When Ni₃Pd₁₃(011) surface in Amm2 is calculated with DFT-r2SCAN, the surface energy per unit area is 1.76 J m⁻².
We ran DFT-r2SCAN on the (10-11) surface of YNbN2 in P63/mmc and found that its surface energy per unit area is 2.28 J m⁻².